DFT results

r2SCAN+rVV10 gives HfO2:Be (Pca2₁, 3.12% cation-site substitution, 1.56% of O sites vacant for charge balance) (uniform cation-plane-crossing switching path through Pbcm (oxygen crosses), (001) film, ε_biax = 0%, one quasirandom Hf31BeO63 cell) a VTS per cation of 32.17 Å3 and a calculated energy band gap (at the transition state) of 3.72 eV.
harmonic transition-state theory on r2SCAN+rVV10//rev-vdW-DF2 gives the reaction Rh(acac)(cod)* → Rh(acac)* + cod* on Rh(111) precovered with 11.4 Al per nm² (1.57 nm² cell, acac: acetylacetonate, cod: 1,5-cyclooctadiene) (remark: the same calculation in rev-vdW-DF2 missed its lab check on clean surfaces' barriers; a bond is so stretched that an adsorbate may be little more than its pieces; the layer has a lower arrangement that the search missed; the barrier may be far too high, as the path may not begin at the reactant's lowest pose; the saddle has no imaginary mode on a rigid slab; the surface itself rearranges; the search may have missed a lower arrangement of the layer; the slab's lower magnetic state isn't used; may be too fast, as any rise to the separated fragments isn't counted) a log10 of the rate constant of the forward reaction in s⁻¹ at 200 °C of 0.7, a log10 of the rate constant of the forward reaction in s⁻¹ at 300 °C of 3.0 and a log10 of the rate constant of the forward reaction in s⁻¹ at 400 °C of 4.7.
r2SCAN molecular dynamics gives one impact of a neutral 15 eV Ar atom on bare Ru(0001) surface (normal incidence, impact line 0.77 Å from a top Ru atom and 1.30 Å from another Ru atom 2.0 Å below the top, slab at 0 K) (remark: one trajectory, not a mean) a kinetic energy of the atoms remaining in or on the target in the last MD frame (240 fs) of 3.19 eV, an increase in potential energy at the end of the 240 fs run of 3.65 eV and a final energy loss to the surrounding solid through damping after 240 fs of 1.21 eV.
DFT-r2SCAN gives F(O)–N(O) in B4 OZn (charge +1, Cs symmetry, atom: the defect's F, with 4 Zn as neighbours) an on-site force constant along the stiffest axis (all other atoms fixed) of 4.94 eV/Å², a second-largest eigenvalue of the single-atom Hessian (all other atoms frozen) of 4.80 eV/Å² and a lowest eigenvalue of the single-atom Hessian (all other atoms frozen) of 3.45 eV/Å².